Computed values

1. orthorhombic MgCoBO4 (Pnma, No. 62), Co_i defect: r2SCAN with HSE06 band edges transition level above valence band (0/-1) 4.17 eV, transition level below conduction band (0/-1) 0.24 eV